Computed values

Formula & System & Method & Remark & a$_{iso}$(⁷³Ge) [MHz] & Uniaxial part (A∥ − A$_{iso}$)/2 of the Ge-73 hyperfine tensor [MHz] \\
\hline
zinc blende SiGe & native Ge interstitial, an ordered alloy, charge +1, spin 1/2, about Cs symmetry, nucleus: Ge with 3 Si at 2.39 to 2.42 Å and 1 Ge at 2.48 Å, 3.19 Å from the atom with the most spin & HSE06 & this charge is never the stable one; the isotropic part lacks core polarization & -19.1 & -1.22 \\